Calculated properties

When NaAlF4 (Cmcm) is calculated with r2SCAN, the energy relative to competing phases is 10 meV per atom.